We ran DFT-r2SCAN on Zr2VCu3 (R-3m) and found that its formation energy is -0.06 eV/atom. We ran WC on CdHg2S3 (Imm2) (remark: doubtful: it includes the strain energy of another functional's geometry) and found that its formation energy is -0.36 eV/atom. We ran DFT-PBEsol on Mg3Gd2Ni2 (Cmmm) and found that its formation energy is -0.26 eV/atom. When Hf2Ni4ZnGa (P-3m1) is calculated with DFT-HSE06 (remark: doubtful: it includes the strain energy of another functional's geometry), the formation energy is -0.51 eV/atom. We ran DFT-HSE06 on Hf4NbC2N3 (Cm) (remark: doubtful: it includes the strain energy of another functional's geometry) and found that its formation energy is -1.43 eV/atom. We ran PET-OMat-S (machine-learned potential) on Hf2IrCo2 (P4/mbm) and found that its formation energy is -0.51 eV/atom. We ran optB86b-vdW on Cr2Rh3Zn (P4/mmm) (remark: doubtful: it includes the strain energy of another functional's geometry) and found that its formation energy is -0.07 eV/atom. We ran r2SCAN+D3(BJ) on ZrHfS3Se (Cm) and found that its formation energy is -1.80 eV/atom. When Cs2Cu2SSe (Amm2) is calculated with r2SCAN+SOC (remark: doubtful: it includes the strain energy of another functional's geometry), the formation energy is -0.89 eV/atom. When Bi2In2Sb2Te9 (C2/m) is calculated with PET-OMat-S (machine-learned potential) (remark: doubtful: it includes the strain energy of another functional's geometry), the formation energy is -0.19 eV/atom. When IrBiP (P21/c) is calculated with vdW-DF3-opt1 (remark: doubtful: it includes the strain energy of another functional's geometry), the formation energy is -0.38 eV/atom. When Ti3HfCN3 (Amm2) is calculated with r2SCAN+SOC (remark: doubtful: it includes the strain energy of another functional's geometry), the formation energy is -1.72 eV/atom. We ran DFT-PBEsol on Li4Bi4SeS3 (Cm) and found that its formation energy is -0.69 eV/atom. When Nb12AlSi5C6 (P-62m) is calculated with vdW-DF-C09 (remark: doubtful: it includes the strain energy of another functional's geometry), the formation energy is -0.64 eV/atom. When TaV3Pt4 (Fmm2) is calculated with r2SCAN+D3(BJ), the formation energy is -0.62 eV/atom. When Ag2Al2SSe3 (C2) is calculated with DFT-HSE06, the formation energy is -0.80 eV/atom. We ran DFT-r2SCAN on Ba3CaO4 (Pm-3m) and found that its formation energy is -2.74 eV/atom. We ran vdW-DF2 on La2Y3 (R-3m) and found that its formation energy is 0.02 eV/atom. We ran optB88-vdW on a 2D form of platinum(IV) selenide (R-3m) (1L) (remark: doubtful: it includes the strain energy of another functional's geometry) and found that its formation energy is -0.24 eV/atom. We ran PET-MAD-S 1.6 (machine-learned potential) on Tl2TcFCl5 (I4mm) and found that its formation energy is -1.21 eV/atom. When Ir4BiSb3Se4 (R3) is calculated with DFT-HSE06, the formation energy is -0.61 eV/atom. We ran r2SCAN+D3(BJ)-ATM+SOC on Cs5KH4F2 (C2/m) and found that its formation energy is -1.15 eV/atom. We ran r2SCAN-L on Mo5WSi2 (P-4m2) and found that its formation energy is -0.22 eV/atom. When Ge7C (P-43m) is calculated with DFT-r2SCAN, the formation energy is 0.30 eV/atom.